Calculated properties

orthorhombic intermetallic Nb2V3Ru3 [Cmmm] / PET-OMat-S (machine-learned potential) / Hill shear modulus: 91.46 GPa / Young's modulus (Voigt–Reuss–Hill average): 241.3 GPa / maximum phonon frequency at Γ (simulation cell): 285.8 cm-1 / energy relative to the composition-weighted average of V5Ru3 and Nb5Ru3 in their Cmmm forms: 43.86 meV/atom / Voigt-Reuss-Hill Poisson ratio ν_VRH: 0.319 / longitudinal sound velocity vl (polycrystalline): 6.188 km s⁻¹
Sn6Te5 [C2/m] / PET-OMAD-S (machine-learned potential) / Hill shear modulus: 11.39 GPa / Young's modulus (Voigt–Reuss–Hill average): 29.11 GPa / maximum phonon frequency at Γ (simulation cell): 121.3 cm-1 / Voigt-Reuss-Hill Poisson ratio ν_VRH: 0.278 / longitudinal sound velocity vl (polycrystalline): 2.347 km s⁻¹ / transverse sound velocity vt of the polycrystalline aggregate: 1.302 km s⁻¹
trigonal Ni9Pb2Ge (nickel lead germanide) [P-3m1] / GGA-PBEsol / Hill shear modulus: 72.75 GPa / Young's modulus (Voigt–Reuss–Hill average): 192.4 GPa / maximum phonon frequency at Γ (simulation cell): 268.2 cm-1 / energy relative to the composition-weighted average of Ni3Ge and Ni3Pb in their Pm-3m forms: 25.62 meV/atom / Voigt-Reuss-Hill Poisson ratio ν_VRH: 0.322 / longitudinal sound velocity vl (polycrystalline): 4.960 km s⁻¹
Y2GeCl2 [P-3m1] / rVV10 / Hill shear modulus: 19.18 GPa / Young's modulus (Voigt–Reuss–Hill average): 48.27 GPa / elastic constant C11: 81.21 GPa / elastic constant C12: 26.45 GPa / elastic constant C13: 19.37 GPa / elastic constant C33: 35.08 GPa
monoclinic intermetallic AlTa2W5 [Pm] / MACE-MPA-0 (machine-learned potential) / Hill shear modulus: 92.45 GPa / Young's modulus (Voigt–Reuss–Hill average): 249.3 GPa / Voigt-Reuss-Hill Poisson ratio ν_VRH: 0.348 / longitudinal sound velocity vl (polycrystalline): 4.887 km s⁻¹ / transverse sound velocity vt of the polycrystalline aggregate: 2.358 km s⁻¹ / θD^el: 311.0 K
trigonal RbLiSnF6 (rubidium lithium tin fluoride) [P312] / GGA-PBEsol / Hill shear modulus: 11.71 GPa / Young's modulus (Voigt–Reuss–Hill average): 30.42 GPa / elastic constant C11: 45.27 GPa / elastic constant C12: 19.84 GPa / elastic constant C13: 15.79 GPa
orthorhombic ZnGa2SnN4 (zinc gallium tin nitride) [Pmm2] / GAM / Hill shear modulus: 80.42 GPa / Young's modulus (Voigt–Reuss–Hill average): 199.6 GPa / Voigt-Reuss-Hill Poisson ratio ν_VRH: 0.241 / longitudinal sound velocity vl (polycrystalline): 6.313 km s⁻¹ / transverse sound velocity vt of the polycrystalline aggregate: 3.688 km s⁻¹ / θD^el: 513.6 K
orthorhombic SSeZr [Imma] / GFN1-xTB (tight binding) / Hill shear modulus: 13.91 GPa / Young's modulus (Voigt–Reuss–Hill average): 35.47 GPa / energy relative to the composition-weighted average of ZrS2 and ZrSe2 in their Fd-3m forms: -36.79 meV/atom / Voigt-Reuss-Hill Poisson ratio ν_VRH: 0.275 / longitudinal sound velocity vl (polycrystalline): 3.182 km s⁻¹ / transverse sound velocity vt of the polycrystalline aggregate: 1.772 km s⁻¹
ZnHgSe2 [Cm] / Stillinger-Weber (force field) / Hill shear modulus: 22.47 GPa / Young's modulus (Voigt–Reuss–Hill average): 59.74 GPa / maximum phonon frequency at Γ (simulation cell): 318.1 cm-1 / Voigt-Reuss-Hill Poisson ratio ν_VRH: 0.329 / longitudinal sound velocity vl (polycrystalline): 3.564 km s⁻¹ / transverse sound velocity vt of the polycrystalline aggregate: 1.798 km s⁻¹
cubic Sr6ZrO8 (strontium zirconium oxide) [Fm-3m] / GGA-PBEsol / Hill shear modulus: 58.51 GPa / Young's modulus (Voigt–Reuss–Hill average): 145.1 GPa / elastic constant C11: 176.7 GPa / elastic constant C12: 51.11 GPa / elastic constant C44: 55.84 GPa / Voigt-Reuss-Hill Poisson ratio ν_VRH: 0.240
tetragonal intermetallic CaMgAg5 [I-4m2] / PET-OMat-S (machine-learned potential) / Hill shear modulus: 17.73 GPa / Young's modulus (Voigt–Reuss–Hill average): 48.62 GPa / elastic constant C11: 86.00 GPa / elastic constant C12: 62.67 GPa / elastic constant C13: 40.41 GPa / elastic constant C33: 105.2 GPa
cubic Ca3FeO4 (calcium iron oxide) [Pm-3m] / PET-OMat-S (machine-learned potential) / Hill shear modulus: 63.60 GPa / Young's modulus (Voigt–Reuss–Hill average): 159.6 GPa / maximum phonon frequency at Γ (simulation cell): 389.8 cm-1 / Voigt-Reuss-Hill Poisson ratio ν_VRH: 0.255 / longitudinal sound velocity vl (polycrystalline): 7.182 km s⁻¹ / transverse sound velocity vt of the polycrystalline aggregate: 4.120 km s⁻¹
Ba2NiF6 [P-3m1] / GGA-PBEsol / Hill shear modulus: 34.55 GPa / Young's modulus (Voigt–Reuss–Hill average): 90.56 GPa / elastic constant C11: 127.5 GPa / elastic constant C12: 54.11 GPa / elastic constant C13: 58.42 GPa / elastic constant C33: 119.8 GPa
FeCoPd4 [P4/mmm] / EAM (force field) / Hill shear modulus: 58.40 GPa / Young's modulus (Voigt–Reuss–Hill average): 159.0 GPa / elastic constant C11: 286.5 GPa / elastic constant C12: 122.5 GPa / elastic constant C13: 169.9 GPa / elastic constant C33: 222.4 GPa
rhombohedral ordered Cs1.5KLi0.5Bi [R-3m] / GGA-PBEsol / Hill shear modulus: 6.33 GPa / Young's modulus (Voigt–Reuss–Hill average): 16.02 GPa / elastic constant C11: 24.67 GPa / elastic constant C12: 7.89 GPa / elastic constant C13: 2.36 GPa / elastic constant C33: 27.82 GPa
Sr4Au2O [I4/mmm] / MACE-MPA-0 (machine-learned potential) / Hill shear modulus: 16.76 GPa / Young's modulus (Voigt–Reuss–Hill average): 43.34 GPa / elastic constant C11: 61.94 GPa / elastic constant C12: 21.37 GPa / elastic constant C13: 25.51 GPa / elastic constant C33: 46.33 GPa
BaSrPt2Ga2 [P-3m1] / PET-OMAD-S (machine-learned potential) / Hill shear modulus: 16.26 GPa / Young's modulus (Voigt–Reuss–Hill average): 44.70 GPa / elastic constant C11: 107.3 GPa / elastic constant C12: 79.65 GPa / elastic constant C13: 41.61 GPa / elastic constant C33: 54.89 GPa
triclinic intermetallic CoNiPt2 [P-1] / SevenNet-l3i5 (machine-learned potential) / Hill shear modulus: 70.45 GPa / Young's modulus (Voigt–Reuss–Hill average): 192.0 GPa / maximum phonon frequency at Γ (simulation cell): 263.8 cm-1 / Voigt-Reuss-Hill Poisson ratio ν_VRH: 0.363 / longitudinal sound velocity vl (polycrystalline): 4.561 km s⁻¹ / transverse sound velocity vt of the polycrystalline aggregate: 2.118 km s⁻¹
rhombohedral ordered PbSnSe0.5Te1.5 [R3m] / GGA-PBEsol / Hill shear modulus: 29.36 GPa / Young's modulus (Voigt–Reuss–Hill average): 73.06 GPa / elastic constant C11: 85.32 GPa / elastic constant C12: 21.46 GPa / elastic constant C13: 36.57 GPa
trigonal Al6AsN5 [P31m] / GGA-PBEsol / Hill shear modulus: 93.42 GPa / Young's modulus (Voigt–Reuss–Hill average): 236.2 GPa / maximum phonon frequency at Γ (simulation cell): 715.4 cm-1 / median optical transition energy E_med: 6.681 eV / energy relative to the composition-weighted average of AlN and AlAs in their P63mc forms: 155.1 meV/atom / Voigt-Reuss-Hill Poisson ratio ν_VRH: 0.264
orthorhombic intermetallic CaLaNiCu [Amm2] / SevenNet-l3i5 (machine-learned potential) / Hill shear modulus: 14.49 GPa / Young's modulus (Voigt–Reuss–Hill average): 39.51 GPa / Voigt-Reuss-Hill Poisson ratio ν_VRH: 0.363 / longitudinal sound velocity vl (polycrystalline): 3.537 km s⁻¹ / transverse sound velocity vt of the polycrystalline aggregate: 1.640 km s⁻¹ / θD^el: 192.8 K
MgRuGa [Amm2] / PET-MAD-S 1.6 (machine-learned potential) / Hill shear modulus: 70.14 GPa / Young's modulus (Voigt–Reuss–Hill average): 176.4 GPa / Voigt-Reuss-Hill Poisson ratio ν_VRH: 0.257 / longitudinal sound velocity vl (polycrystalline): 5.413 km s⁻¹ / transverse sound velocity vt of the polycrystalline aggregate: 3.095 km s⁻¹ / θD^el: 417.5 K
monoclinic ordered In0.375Ga0.125Al0.5As [Pm] / GGA-PBEsol / Hill shear modulus: 34.26 GPa / Young's modulus (Voigt–Reuss–Hill average): 87.48 GPa / Voigt-Reuss-Hill Poisson ratio ν_VRH: 0.277 / Vickers hardness HV from an empirical formula: 5.174 GPa
trigonal ordered Mg0.25Hg0.5Zn0.25S [P3m1] / GGA-PBEsol / Hill shear modulus: 18.55 GPa / Young's modulus (Voigt–Reuss–Hill average): 50.61 GPa / elastic constant C11: 85.43 GPa / elastic constant C12: 50.77 GPa
orthorhombic intermetallic MoCoNi2 [Cmcm] / MACE-MPA-0 (machine-learned potential) / Hill shear modulus: 106.8 GPa / Young's modulus (Voigt–Reuss–Hill average): 277.9 GPa / Voigt-Reuss-Hill Poisson ratio ν_VRH: 0.300 / longitudinal sound velocity vl (polycrystalline): 6.254 km s⁻¹ / transverse sound velocity vt of the polycrystalline aggregate: 3.340 km s⁻¹ / θD^el: 487.9 K
tetragonal B2GeMn5 [I4/mcm] / PET-OMat-S (machine-learned potential) / Hill shear modulus: 114.4 GPa / Young's modulus (Voigt–Reuss–Hill average): 281.9 GPa / elastic constant C11: 329.4 GPa / elastic constant C12: 103.6 GPa / elastic constant C13: 116.3 GPa / elastic constant C33: 253.4 GPa
orthorhombic intermetallic IrRh2Al4 [Cmmm] / MACE-MPA-0 (machine-learned potential) / Hill shear modulus: 91.60 GPa / Young's modulus (Voigt–Reuss–Hill average): 234.1 GPa / Voigt-Reuss-Hill Poisson ratio ν_VRH: 0.278 / longitudinal sound velocity vl (polycrystalline): 6.110 km s⁻¹ / transverse sound velocity vt of the polycrystalline aggregate: 3.388 km s⁻¹ / θD^el: 455.2 K
cubic ordered ScZr0.25Ti0.75Co2 [Pm-3m] / SevenNet-0 (machine-learned potential) / Hill shear modulus: 24.26 GPa / Young's modulus (Voigt–Reuss–Hill average): 68.82 GPa / maximum phonon frequency at Γ (simulation cell): 240.5 cm-1 / energy relative to the composition-weighted average of ScTiCo2 and ScZrCo2 in their Fm-3m forms: 9.219 meV/atom / Voigt-Reuss-Hill Poisson ratio ν_VRH: 0.419 / longitudinal sound velocity vl (polycrystalline): 5.260 km s⁻¹
cubic LuAlF6 (lutetium aluminum fluoride) [Fm-3m] / GGA-PBEsol / Hill shear modulus: 44.81 GPa / Young's modulus (Voigt–Reuss–Hill average): 117.6 GPa / elastic constant C11: 267.0 GPa / elastic constant C12: 22.60 GPa / elastic constant C44: 19.33 GPa / Voigt-Reuss-Hill Poisson ratio ν_VRH: 0.312
hexagonal intermetallic Ti3Co2Au3 [P-62m] / EAM (force field) / Hill shear modulus: 34.44 GPa / Young's modulus (Voigt–Reuss–Hill average): 94.90 GPa / elastic constant C11: 168.8 GPa / elastic constant C12: 112.4 GPa / elastic constant C13: 108.3 GPa / elastic constant C33: 167.8 GPa
MgPb4S4Se [C2/m] / MACE-MPA-0 (machine-learned potential) / Hill shear modulus: 22.85 GPa / Young's modulus (Voigt–Reuss–Hill average): 57.11 GPa / Voigt-Reuss-Hill Poisson ratio ν_VRH: 0.250 / longitudinal sound velocity vl (polycrystalline): 3.190 km s⁻¹ / transverse sound velocity vt of the polycrystalline aggregate: 1.842 km s⁻¹ / θD^el: 205.1 K
tetragonal intermetallic NbV4W5 [P4/mmm] / SevenNet-0 (machine-learned potential) / Hill shear modulus: 31.60 GPa / Young's modulus (Voigt–Reuss–Hill average): 90.65 GPa / elastic constant C11: 312.8 GPa / elastic constant C12: 193.0 GPa / elastic constant C13: 197.6 GPa / elastic constant C33: 269.0 GPa